Computed values

optB86b-vdW run on BeAg2SnTe2Se2 (C2) (remark: doubtful: it includes the strain energy of another functional's geometry) finished: energy of mixing from BeAg2SnSe4 and BeAg2SnTe4 in the I-4 structure = 11.28 meV/atom
optB86b-vdW run on BeAg2SnTeSe3 (P1) (remark: doubtful: it includes the strain energy of another functional's geometry) finished: energy of mixing from BeAg2SnSe4 and BeAg2SnTe4 in the I-4 structure = 6.386 meV/atom